formula & system & theory & remark & result \\
\hline
aqueous reaction of water with the SiO2 model cluster Si(OH)F2-OSiH3 that breaks the Si–O bond & 3 further explicit waters, in pure water, associative path & ωB97M-V/C-PCM//B3LYP-D4 & this method missed its lab check & ΔG‡ at 25 °C (maximum rise in G from the reactants or any prior minimum) 45.1 kJ mol⁻¹; log10 of the per-bond transition state theory rate in s⁻¹ at 25 °C in pure H2O 4.9 \\
aqueous reaction in which water splits the Si-N bond of SiH3-NHSiH3 (a molecular model of polysilazane or H-rich nitride) & 3 further explicit waters, in pure water, an alternative to the lowest path found, associative path & ωB97M-V/SMD//B3LYP-D4 & this method missed its lab check; ωB97M-V's Si-N barriers are far below those from measured etch rates & ΔG‡ at 25 °C (maximum rise in G from the reactants or any prior minimum) 107.6 kJ mol⁻¹ \\